1. ZnCu (space group P-6m2): GGA-PBEsol resistivity from phonons at 300 K (in the basal plane) 4.513 μΩ cm, resistivity from phonons at 300 K (along c) 3.349 μΩ cm, electron-phonon coupling constant λ 0.281, electrons' mean free path at 300 K 19.93 nm; vs experiment: ZnCu (Pm-3m): resistivity = 5 μΩ cm
2. NbVCu2Ge4 (space group P4mm): GGA-PBEsol (remark: doubtful) resistivity from phonons at 300 K (in the basal plane) 78.44 μΩ cm, resistivity from phonons at 300 K (along c) 90.98 μΩ cm, electron-phonon coupling constant λ 0.187, electrons' mean free path at 300 K 6.720 nm
3. Hf3TiCN3 (space group P3m1): r²SCAN resistivity from phonons at 300 K (in the basal plane) 42.00 μΩ cm, resistivity from phonons at 300 K (along c) 18.75 μΩ cm, electron-phonon coupling constant λ 0.555, electrons' mean free path at 300 K 5.423 nm
4. IrCuSn4 (space group P4/mmm): r²SCAN resistivity from phonons at 300 K (in the basal plane) 20.83 μΩ cm, resistivity from phonons at 300 K (along c) 13.99 μΩ cm, electron-phonon coupling constant λ 0.387, electrons' mean free path at 300 K 10.01 nm
5. VIr (space group I41/amd): r²SCAN resistivity from phonons at 300 K (in the basal plane) 31.50 μΩ cm, resistivity from phonons at 300 K (along c) 32.56 μΩ cm, electron-phonon coupling constant λ 0.623, electrons' mean free path at 300 K 3.346 nm
6. Nb3B2 (space group P4/mbm): r²SCAN resistivity from phonons at 300 K (in the basal plane) 10.99 μΩ cm, resistivity from phonons at 300 K (along c) 6.495 μΩ cm, electron-phonon coupling constant λ 0.209, electrons' mean free path at 300 K 17.57 nm; vs experiment: resistivity = 45 μΩ cm (300 K)
7. LaZr2Ir2 (space group I4/mmm), lattice fixed to that of LaTa2Ir2: GGA-PBEsol resistivity from phonons at 300 K (in the basal plane) 25.36 μΩ cm, resistivity from phonons at 300 K (along c) 43.33 μΩ cm, electron-phonon coupling constant λ 0.416, electrons' mean free path at 300 K 5.491 nm
8. ordered Ba0.25Ca0.75Al2 (space group P3m1): r²SCAN resistivity from phonons at 300 K (in the basal plane) 25.00 μΩ cm, resistivity from phonons at 300 K (along c) 42.61 μΩ cm, electron-phonon coupling constant λ 0.459, electrons' mean free path at 300 K 6.481 nm
9. BaGa3Si (space group I4mm): r²SCAN resistivity from phonons at 300 K (in the basal plane) 10.16 μΩ cm, resistivity from phonons at 300 K (along c) 72.12 μΩ cm, electron-phonon coupling constant λ 0.255, electrons' mean free path at 300 K 17.01 nm
10. Cu6MgAl (space group P-6m2), on the lattice of Cu6ZnAl: GGA-PBEsol resistivity from phonons at 300 K (in the basal plane) 5.312 μΩ cm, resistivity from phonons at 300 K (along c) 3.348 μΩ cm, electron-phonon coupling constant λ 0.213, electrons' mean free path at 300 K 22.30 nm
11. Ru5Al (space group P-6m2): GGA-PBEsol resistivity from phonons at 300 K (in the basal plane) 9.174 μΩ cm, resistivity from phonons at 300 K (along c) 34.76 μΩ cm, electron-phonon coupling constant λ 0.354, electrons' mean free path at 300 K 7.139 nm
12. Ba2Pt (space group R-3m): r²SCAN resistivity from phonons at 300 K (in the basal plane) 21.28 μΩ cm, resistivity from phonons at 300 K (along c) 24.61 μΩ cm, electron-phonon coupling constant λ 0.131, electrons' mean free path at 300 K 17.91 nm
13. YIrCoSi2 (space group I-4m2), lattice fixed to that of CaIrCoSi2: GGA-PBEsol resistivity from phonons at 300 K (in the basal plane) 26.63 μΩ cm, resistivity from phonons at 300 K (along c) 12.01 μΩ cm, electron-phonon coupling constant λ 0.318, electrons' mean free path at 300 K 9.348 nm
14. BaSrZn (space group P4/mmm): r²SCAN resistivity from phonons at 300 K (in the basal plane) 35.21 μΩ cm, resistivity from phonons at 300 K (along c) 54.45 μΩ cm, electron-phonon coupling constant λ 0.358, electrons' mean free path at 300 K 5.722 nm
15. ScPt5Si (space group P4/mmm): r²SCAN resistivity from phonons at 300 K (in the basal plane) 8.656 μΩ cm, resistivity from phonons at 300 K (along c) 13.59 μΩ cm, electron-phonon coupling constant λ 0.177, electrons' mean free path at 300 K 22.10 nm
16. W2CuAl5 (space group P4/mmm): r²SCAN (remark: doubtful) resistivity from phonons at 300 K (in the basal plane) 27.78 μΩ cm, resistivity from phonons at 300 K (along c) 13.49 μΩ cm, electron-phonon coupling constant λ 0.094, electrons' mean free path at 300 K 33.93 nm
17. TaNb2W3 (space group P4/mmm): GGA-PBEsol resistivity from phonons at 300 K (in the basal plane) 4.331 μΩ cm, resistivity from phonons at 300 K (along c) 5.160 μΩ cm, electron-phonon coupling constant λ 0.253, electrons' mean free path at 300 K 16.37 nm
18. Zr2SiSb3 (space group P-4m2): r²SCAN resistivity from phonons at 300 K (in the basal plane) 20.43 μΩ cm, resistivity from phonons at 300 K (along c) 118.7 μΩ cm, electron-phonon coupling constant λ 0.290, electrons' mean free path at 300 K 10.40 nm
19. Sc2ZrAl6 (space group P6/mmm): r²SCAN resistivity from phonons at 300 K (in the basal plane) 28.18 μΩ cm, resistivity from phonons at 300 K (along c) 7.272 μΩ cm, electron-phonon coupling constant λ 0.216, electrons' mean free path at 300 K 12.24 nm
20. SrAu2Zn2 (space group I4/mmm): r²SCAN resistivity from phonons at 300 K (in the basal plane) 12.34 μΩ cm, resistivity from phonons at 300 K (along c) 22.48 μΩ cm, electron-phonon coupling constant λ 0.430, electrons' mean free path at 300 K 9.507 nm
21. Pt2Ge (space group P-62m), lattice fixed to that of Ni2Ge: r²SCAN resistivity from phonons at 300 K (in the basal plane) 12.77 μΩ cm, resistivity from phonons at 300 K (along c) 6.255 μΩ cm, electron-phonon coupling constant λ 0.200, electrons' mean free path at 300 K 20.17 nm
22. WNbAl10 (space group P312): r²SCAN resistivity from phonons at 300 K (in the basal plane) 16.76 μΩ cm, resistivity from phonons at 300 K (along c) 30.28 μΩ cm, electron-phonon coupling constant λ 0.205, electrons' mean free path at 300 K 15.69 nm
23. LaMgZn2Al2 (space group P-3m1): r²SCAN resistivity from phonons at 300 K (in the basal plane) 31.68 μΩ cm, resistivity from phonons at 300 K (along c) 29.87 μΩ cm, electron-phonon coupling constant λ 0.515, electrons' mean free path at 300 K 6.444 nm
24. Ti2GaSb3 (space group P-4m2): r²SCAN resistivity from phonons at 300 K (in the basal plane) 25.24 μΩ cm, resistivity from phonons at 300 K (along c) 140.1 μΩ cm, electron-phonon coupling constant λ 0.371, electrons' mean free path at 300 K 6.922 nm